When an O atom (bonded to C and Hf; accepting an H bond from O; one of 4 alike) of intact adsorbed Hf(OEt)4 on (0001)-oriented α-Al2O3 with its surface hydroxylated to 15.3 bridging OH per nm² (adsorption density 0.73 nm⁻²) is calculated with r²SCAN on r²SCAN+rVV10 geometries, the initial-state Bader charge of O (no core hole) is -1.23 e, the Q_Bader of O (final state, incl. core-hole charge) is -0.72 e, the gain in QTAIM electron population of the adsorbate due to the core hole (exaggerates the charge transfer) is 0.10 and the initial-state ΔBE(O 1s) range across like atoms (max − min) is 0.18 eV.

We ran r2SCAN on an O atom (bonded to 1 Al at 1.83 Å and 4 Mo at 2.21 to 2.54 Å; 1.2 Å outside the electrode's outer plane) in a stack of Mo(110)/a-Al2O3/Mo(110) stack with 6.2 extra O atoms per nm² (remark: one small model of the interface; the stack has a lower, rebuilt form) and found that its ground-state atoms-in-molecules (AIM) charge on O is -1.41 e.

When a surface O atom (bonded to Ir, and to Si of the adsorbate; 0.8 Å above the adsorbate-free surface's top heavy atom) beside reacted SiH2 (split into SiH (on Ir and O) and H (on Ir)) on Ir(111)-(2×2) with 0.25 ML of O in fcc sites (adsorption density 0.98 nm⁻²) is calculated with r²SCAN on r²SCAN+rVV10 geometries (remark: other products may be lower), the initial-state Bader charge of O (no core hole) is -1.26 e and the Q_Bader of O (final state, incl. core-hole charge) is -0.83 e.

When the point defect Zr_Si in α-quartz SiO2 (charge 0, atom: O with 1 Si at 1.61 Å and 1 Zr at 1.94 Å, 1.9 Å from the defect) is calculated with r2SCAN, the ground-state partial charge on oxygen from Bader analysis is -1.45 e and the O Bader charge variation ΔQ with respect to the perfect lattice is 0.17 e.

We ran r2SCAN on a nearest-neighbor Sn_Hf–N_O pair in baddeleyite-type HfO2 (charge state -1, at the O site coordinated by 4 Hf at 2.14–2.25 Å) and found that its Bader effective charge of an individual O atom at a distance of 3.6 Å from the defect center is -1.36 e, its Bader effective charge of an individual O atom at a distance of 4.7 Å from the defect center is -1.30 e and its Bader effective charge of an individual O atom at a distance of 5.0 Å from the defect center is -1.30 e.

When an O atom (bonded to Ru; accepting 2 H bonds from N) of intact adsorbed RuO4 on amorphous Si3N4 (NH2: 4.3 nm⁻², NH: 4.3 nm⁻²) (adsorption density 0.86 nm⁻²) is calculated with r²SCAN on r²SCAN+rVV10 geometries (remark: one small patch, and a learned potential made the glass; the surface is metastable, as it has a lower form; a bond of the surface opens; less sure, as electrons probably drifted into a level that the hole pulls down), the Q_Bader of O (final state, incl. core-hole charge) is -0.51 e, the O atomic spin moment (core-hole state) is 0.00 Bohr magnetons and the gain in QTAIM electron population of the adsorbate due to the core hole (exaggerates the charge transfer) is 0.51.

When an O atom (in Cl2HMoO2; bonded to Mo) of reacted MoO2Cl2 (turned into Cl2HMoO2 (with H from the slab, on Si)) on hydrogen-passivated Si(110) surface with one H per outermost Si atom (adsorption density 0.80 nm⁻²) is calculated with r²SCAN on r²SCAN+rVV10 geometries (remark: other products may be lower), the initial-state Bader charge of O (no core hole) is -0.74 e.

When a surface O atom (bonded to 2 H and 2 Zn; donating an H bond to F, donating an H bond to O; 0.1 Å below the adsorbate-free surface's top heavy atom) beside intact adsorbed MoF6 on amorphous InGaZnO4 with a surface OH density of 6.9 nm⁻² (adsorption density 0.86 nm⁻²) is calculated with r²SCAN on r²SCAN+rVV10 geometries (remark: one small patch, and a learned potential made the glass; the surface is metastable, as it has a lower form; at best metastable, as a reacted form is lower; a bond of the surface opens), the initial-state Bader charge of O (no core hole) is -1.35 e and the Q_Bader of O (final state, incl. core-hole charge) is -1.09 e.

We ran r2SCAN on the point defect H_i in tetragonal SrTiO3 in I4/mcm, no. 140 (q = +1) and found that its q_Bader(O) averaged over 4 atoms 2.9 Å from the defect center is -1.30 e, its Bader effective charge of an individual O atom at a distance of 3.3 Å from the defect center is -1.28 e, its q_Bader(Sr) averaged over 2 atoms 3.4 Å from the defect center is 1.64 e, its Bader effective charge of an individual O atom at a distance of 3.4 Å from the defect center is -1.29 e, its Bader effective charge of an individual O atom at a distance of 3.5 Å from the defect center is -1.29 e and its Bader effective charge of an individual O atom at a distance of 3.9 Å from the defect center is -1.27 e.

We ran r2SCAN on a nearest-neighbor Va_O–Cu_Zn pair in ZnO (charge +1, atom: O with 1 Cu at 1.88 Å and 3 Zn at 1.93 to 1.98 Å, 1.9 Å from the defect) and found that its ground-state partial charge on oxygen from Bader analysis is -1.24 e and its O Bader charge variation ΔQ with respect to the perfect lattice is 0.03 e.

When a nearest-neighbor H_i–S_O pair in monoclinic Ga2O3 (charge state +1, at the O site coordinated by 3 Ga at 1.84–1.94 Å) is calculated with r2SCAN, the Bader effective charge of an individual O atom at a distance of 3.8 Å from the defect center is -1.30 e.

We ran r²SCAN on r²SCAN+rVV10 geometries on a surface O atom (bonded to 2 Ta; 3.0 Å below the surface's top heavy atom; one of 10 alike) of amorphous Ta2O5 with a surface OH density of 4.7 nm⁻² (remark: one small patch, and a learned potential made the glass; the surface is metastable, as it has a lower form) and found that its initial-state Bader charge of O (no core hole) is -1.19 e, its Q_Bader of O (final state, incl. core-hole charge) is -0.73 e and its initial-state ΔBE(O 1s) range across like atoms (max − min) is 0.56 eV.

We ran r²SCAN on r²SCAN+rVV10 geometries on a surface O atom (bonded to 3 Ru, and to Mo of the adsorbate; 0.3 Å above the adsorbate-free surface's top heavy atom) beside intact adsorbed MoO2Cl2 on Ru(0001), with a quarter layer of O in hcp hollows (2×2) (coverage 0.99 per nm²) (remark: at best metastable, as a reacted form is lower) and found that its initial-state Bader charge of O (no core hole) is -1.02 e and its Q_Bader of O (final state, incl. core-hole charge) is -0.72 e.

When a nearest-neighbor Va_O–Si_Hf pair in monoclinic HfZrO4 in Pc, no. 7 (polar orthorhombic phase, Hf and Zr in alternate (001) planes, charge -2, on the O site with 2 Hf at 2.04 to 2.13 Å and 1 Zr at 2.17 Å, atom: O with 1 Si at 1.74 Å, 1 Hf at 2.08 Å and 1 Zr at 2.37 Å, 1.7 Å from the defect) is calculated with r2SCAN, the ground-state partial charge on oxygen from Bader analysis is -1.51 e and the O Bader charge variation ΔQ with respect to the perfect lattice is -0.19 e.

We ran r2SCAN on the point defect O_i in bixbyite Y2O3 (q = 0) and found that its Bader effective charge of an individual O atom at a distance of 0.0 Å from the defect center is -0.73 e, its Bader effective charge of an individual O atom at a distance of 1.5 Å from the defect center is -0.82 e, its q_Bader(Y) averaged over 2 atoms 2.2 Å from the defect center is 2.20 e, its Bader effective charge of an individual Y atom at a distance of 2.4 Å from the defect center is 2.21 e, its q_Bader(O) averaged over 2 atoms 2.7 Å from the defect center is -1.44 e and its Bader effective charge of an individual O atom at a distance of 2.8 Å from the defect center is -1.47 e.

When a nearest-neighbor F_O–F_O pair in rutile (TiO2) (charge +2, atom: O with 3 Ti at 1.82 to 2.02 Å, 3.9 Å from the defect) is calculated with r2SCAN, the ground-state partial charge on oxygen from Bader analysis is -1.14 e and the O Bader charge variation ΔQ with respect to the perfect lattice is 0.03 e.

We ran r²SCAN on r²SCAN+rVV10 geometries on an O atom (bonded to Mo, and to Mo of the surface) of intact adsorbed MoO2Cl2 on bare Mo(110) (coverage 0.89 per nm²) (remark: partly dissociated, with a bond stretched by over 18%; at best metastable, as a reacted form is lower) and found that its initial-state Bader charge of O (no core hole) is -1.02 e, its Q_Bader of O (final state, incl. core-hole charge) is -0.72 e and its gain in QTAIM electron population of the adsorbate due to the core hole (exaggerates the charge transfer) is 0.82.

When an O atom (bonded to 4 Hf at 2.06 to 2.57 Å; 4.3 Å into the monoclinic HfO2(010) from the electrode's outer plane) in a stack of monoclinic HfO2(010) film with W(110) top and bottom electrodes and 5.6 × 10¹⁴ cm⁻² of extra oxygen is calculated with r2SCAN (remark: one small model of the interface), the ground-state atoms-in-molecules (AIM) charge on O is -1.36 e and the electron accumulation on the atom upon its core ionization, counted over bands within approx. 1 eV of the Fermi level is 0.00.

When a nearest-neighbor O_i–O_i pair in bixbyite In2O3 in Ia-3, no. 206 (charge -2, atom: O with 4 In at 2.13 to 2.16 Å and 6 O at 2.55 to 2.64 Å, part of the defect) is calculated with r2SCAN, the ground-state partial charge on oxygen from Bader analysis is -1.27 e and the O Bader charge variation ΔQ with respect to the perfect lattice is 0.02 e.

We ran r2SCAN on an O atom (bonded to 3 Al at 1.80 to 2.02 Å and 1 Ti at 2.10 Å; 2.0 Å into the amorphous Al2O3 from the electrode's outer plane) in a stack of TiN(001)/a-Al2O3/TiN(001) stack (remark: one small model of the interface; the stack has a lower, rebuilt form) and found that its ground-state atoms-in-molecules (AIM) charge on O is -1.67 e and its electron accumulation on the atom upon its core ionization, counted over bands within approx. 1 eV of the Fermi level is 0.00.

We ran r2SCAN on an O atom (bonded to 3 Hf at 2.08 to 2.21 Å; 2.0 Å from the defect's centre; 5.0 Å into the amorphous HfO2 from the electrode's outer plane) at an O vacancy (4.2 Å into the amorphous HfO2 from the electrode's outer plane) in a stack of amorphous HfO2 between TiN(001) electrodes with 5.2 more O per nm² (remark: one small model of the interface; the stack has a lower, rebuilt form; includes a wider rearrangement of the stack) and found that its ground-state atoms-in-molecules (AIM) charge on O is -1.39 e and its electron accumulation on the atom upon its core ionization, counted over bands within approx. 1 eV of the Fermi level is 0.00.

When a surface O atom (bonded to H and Zr; accepting an H bond from O; 0.8 Å above the adsorbate-free surface's top heavy atom) beside intact adsorbed MeOH on hydroxylated monoclinic ZrO2(-111) surface (4.5 bridging OH/nm²) (adsorption density 0.75 nm⁻²) is calculated with r²SCAN on r²SCAN+rVV10 geometries (remark: a bond of the surface opens), the initial-state Bader charge of O (no core hole) is -1.28 e and the Q_Bader of O (final state, incl. core-hole charge) is -0.78 e.